Simulation summary

- cubic Sb4 U3 in I-43d, tantalum substituting for uranium (Ta_{U}), 1-in-12 replacement: DFT-PBEsol (remark: doubtful: the moment doesn't fit the electron count, so bands are partly filled on this k-mesh) net spin magnetic moment per cell 22.5 μ_B, highest spin magnetic moment among all atomic sites 1.938 μ_B
- monoclinic Al1 N6 Sc4 Y1 in Pm, neutral scandium monovacancy (V_{Sc}) (site 2 of 4), supercell of 24 atoms: PBEsol+SOC (remark: doubtful: the moment doesn't fit the electron count, so bands are partly filled on this k-mesh) net spin magnetic moment per cell 0.665 μ_B, highest spin magnetic moment among all atomic sites 0.127 μ_B, maximum absolute site-resolved orbital moment m_orb 0.001 μ_B
- monoclinic Al1 In1 N4 Y2 in Pm, neutral yttrium monovacancy (V_{Y}) (site 1 of 2), supercell of 32 atoms: mBEEF net spin magnetic moment per cell 3 μ_B, highest spin magnetic moment among all atomic sites 0.513 μ_B
- hexagonal Br3 Fr1 Ni1 in P6_3/mmc, neutral bromine antisite on the nickel site (Br_{Ni}), supercell of 30 atoms: r2SCAN+rVV10 net spin magnetic moment per cell 13 μ_B, highest spin magnetic moment among all atomic sites 1.554 μ_B
- monoclinic Br4 F2 Os1 Rb2 in C2/m, oxygen substituting for fluorine (O_{F}), 1-in-8 replacement: DFT-r2SCAN net spin magnetic moment per cell 7 μ_B, highest spin magnetic moment among all atomic sites 1.145 μ_B
- Bi3SbO7 in P-1, Cd substituting for Bi (6-fold site), 1 in 12: DFT-r2SCAN net spin magnetic moment per cell 1 μ_B, highest spin magnetic moment among all atomic sites 0.143 μ_B
- alpha-quartz SiO2 in P3221, Au substituting for Si, 8.33% Au: DFT (LDA) net spin magnetic moment per cell 1 μ_B, highest spin magnetic moment among all atomic sites 0.189 μ_B
- rhombohedral Ag2 Cl6 Na1 Sc1 in R3, mercury substituting for silver (Hg_{Ag}) (site 2 of 2), 1-in-8 replacement: MS1 net spin magnetic moment per cell 0.995 μ_B, highest spin magnetic moment among all atomic sites 0.416 μ_B
- tetragonal Cu2 Mn1 S4 Si1 in I-42m, indium substituting for silicon (In_{Si}), 1-in-5 replacement: r2SCAN+rVV10 net spin magnetic moment per cell 24 μ_B, highest spin magnetic moment among all atomic sites 4.345 μ_B
- rock-salt lead(II) telluride in Fm-3m, rhodium substituting for lead (Rh_{Pb}), 1-in-16 replacement: DFT-r2SCAN net spin magnetic moment per cell 1 μ_B, highest spin magnetic moment among all atomic sites 0.550 μ_B
- trigonal Cd2 S3 Se3 Zn4 in P3m1, neutral zinc self-interstitial (Zn_{i}), supercell of 48 atoms: HLE17 (remark: doubtful) net spin magnetic moment per cell 0.229 μ_B, highest spin magnetic moment among all atomic sites 0.070 μ_B
- cubic H6 Ir1 Mg1 Na1 in F-43m, gold substituting for magnesium (Au_{Mg}), 1-in-4 replacement: WC net spin magnetic moment per cell 1 μ_B, highest spin magnetic moment among all atomic sites 0.272 μ_B
- triclinic Ag1 F1 Ni1 O4 S1 in P-1, neutral oxygen monovacancy (V_{O}) (site 2 of 4), supercell of 32 atoms: DFT-r2SCAN net spin magnetic moment per cell 0.000 μ_B, highest spin magnetic moment among all atomic sites 1.722 μ_B
- hexagonal Cr6 Mg1 P4 in P-6m2, neutral chromium antisite on the phosphorus site (Cr_{P}) (6-fold site), supercell of 33 atoms: DFT (LDA) (remark: doubtful) net spin magnetic moment per cell 1.634 μ_B
- trigonal Cd4 S3 Se5 Zn4 in P3m1, copper substituting for zinc (Cu_{Zn}) (site 2 of 4), 1-in-12 replacement: WC (remark: doubtful) net spin magnetic moment per cell 0.070 μ_B, highest spin magnetic moment among all atomic sites 0.021 μ_B
- tetragonal Bi1 O8 V2 Y1 in I-4m2, hydrogen substituting for oxygen (H_{O}) (site 2 of 2), with 4.17% hydrogen: DFT-r2SCAN net spin magnetic moment per cell 1 μ_B